| Compound | Space group | Theory | Remark | ΔHf [eV atom⁻¹] |
|---|---|---|---|---|
| Sc3TlC | Pm-3m, No. 221 | PBEsol | - | -0.69 |
| LiAg2PS4 | I-42m, No. 121 | PBE | doubtful: it includes the strain energy of another functional's geometry | -0.43 |
| NbPtS2Se2 | P-6m2, No. 187 | PET-OMat-S (machine-learned potential) | doubtful: it includes the strain energy of another functional's geometry | -0.47 |
| PbSnO2 | P2_1/m, No. 11 | rev-vdW-DF2 | - | -1.36 |